Simulation summary

ωB97M-V//ωB97X-D3(BJ) gives the gas-phase dissociative electron attachment e⁻ + Rh(hfac)(CO)2 → Rh(CO)2⁻ + hfac (hfac: hexafluoroacetylacetonato) (remark: not checked against measurements) a thermodynamic threshold (T = 0 K) of 2.57 eV.
r2SCAN+rVV10//rev-vdW-DF2 predicts that the reaction Ir(C2H4)2(acac)(g) + 1/2 chd(g) → Ir(s) + Hacac(g) + 1/2 C6H6(g) + 2 C2H4(g) (Hacac: acetylacetone (enol), acac: acetylacetonate, chd: 1,3-cyclohexadiene) (remark: this method missed its lab check, putting depositions too far uphill) has a reaction energy (electronic) of -0.44 eV, a thermodynamic driving force as ΔG of reaction at 200 °C, each gas at 1 bar of -2.10 eV, a thermodynamic driving force as ΔG of reaction at 300 °C, each gas at 1 bar of -2.42 eV and a thermodynamic driving force as ΔG of reaction at 400 °C, each gas at 1 bar of -2.73 eV.
ωB97M-V//r2SCAN+rVV10 predicts that the reaction Zr* + 4 F* + C2H6(g) → Zr vacancy + ZrF3(C2H5)(g) + HF(g) at a top Zr atom (originally bonded to 6 F) on β-ZrF4 (-111) facet (1.80 nm² surface cell) (remark: r2SCAN+rVV10 missed its lab check on which materials etch) has an overall ΔE per removed atom of 5.15 eV.
r2SCAN+rVV10 predicts that layered hexagonal GaN alloyed with Ca and Zr (12.5% and 12.5% of the cation sublattice, respectively), flat layers imposed (σ = 0, single SQS configuration, Ga36Ca6Zr6N48) has an average Bader charge per Ga atom of 1.66 e, an average Bader charge per Zr atom of 2.32 e, an average Bader charge per Ca atom of 1.43 e and an average Bader charge per N atom of -1.71 e.
r2SCAN-D4//ωB97X-D3(BJ) gives cleavage of the MoF3–Cl bond in gas-phase MoF3Cl (remark: not checked against measurements) a D_0 of 3.53 eV.
r2SCAN predicts that an O atom (of a hydroxyl; neighbours Zn at 2.10 Å (which has 4 O), In at 2.28 Å (5 O), In at 2.36 Å (6 O); H at 0.998 Å; 1.0 Å from the defect) at interstitial H (charge +1; as a hydroxyl; nearest metals Zn at 2.5 Å, In at 2.6 Å, In at 2.7 Å, In at 3.1 Å and Ga at 3.2 Å) in In-Ga-Zn oxide (amorphous, 5:1:6 metal atomic ratio) (remark: such values missed their lab check; a learned potential made the glass) has an electric quadrupole coupling constant C_Q of the O-17 nucleus of -3.98 MHz and a quadrupolar asymmetry of 0.55.
PBE0-D3(BJ)/SMD//B3LYP-D4 predicts that Si–N bond cleavage by aqueous OH⁻ in the silicon nitride cluster model Si(NH2)2F-NHSiH3 (associative pathway, 4 additional explicit waters, etchant concentration 1 mol/L) (remark: this method missed its lab check; the change with temperature is unreliable; ωB97M-V's Si-N barriers are far below those from measured etch rates) has a lg(k/s⁻¹) per bond from Eyring theory at 80 °C and c(etchant) = 1 mol/L of 3.5.
r2SCAN gives AlN (wurtzite), Zr content 18.8% of cation sites, compensating cation vacancies 6.25% of cation sites (σ = 0, single SQS configuration, Al36Zr9N48) (remark: the same calculation in r2SCAN+rVV10 missed its lab check) an electromechanical coupling factor kt² of 8.4 %.
r2SCAN+rVV10 predicts that the perovskite modification of CaHfO3 ((001) epitaxial film at a biaxial misfit strain of +1%, P21/m phase, pseudocubic axes chosen so that a ≤ b) (remark: this method missed its lab check; r2SCAN+rVV10 missed a lab check of how strain shifts anatase's soft mode) has a frequency of the a-polarised soft phonon of 114 cm-1, a soft phonon frequency for polarization along b of 85 cm-1, a polar soft-mode frequency ωSM along c of 185 cm-1, a fractional soft-mode contribution to ε_ion along a of 0.10, a soft-mode fraction of the ionic dielectric constant along b of 0.10 and a soft-mode fraction of the ionic dielectric constant along c of 0.17.
HSE06 predicts that substitutional boron paired with chromium at an interstitial site in Si (charge 0, spin 5/2, about C3v symmetry, nucleus: Si with 1 B at 2.16 Å, 3 Si at 2.37 to 2.46 Å and 1 Cr at 2.59 Å, 2.59 Å from the atom with the most spin, mean of 3 alike) (remark: the isotropic part lacks core polarization) has a smallest-magnitude principal value of the ²⁹Si hyperfine tensor of 1.58 MHz, a middle principal silicon-29 HFC value by magnitude of 6.05 MHz and a largest-magnitude principal value of the ²⁹Si hyperfine tensor of 6.32 MHz.
ωB97M-V//ωB97X-D3(BJ) predicts that the gas-phase dissociation Nb(NMe2)2⁺ → Nb(NMe2) + NMe2⁺ (remark: not checked against measurements; a ground state's spin is unsure; the ion is taken intact, though it has a lower isomer) has a dissociation energy at 0 K of 6.72 eV.
scalar-relativistic r2SCAN predicts that a single gas-phase pair of neutral Ca and Lu atoms (lowest state identified, atoms colliding head-on, vs. initial relative kinetic energy) (remark: not checked against measurements) has a distance of closest approach r0 at E = 1000 eV of 0.601 Å and a distance of closest approach r0 at E = 3000 eV of 0.4297 Å.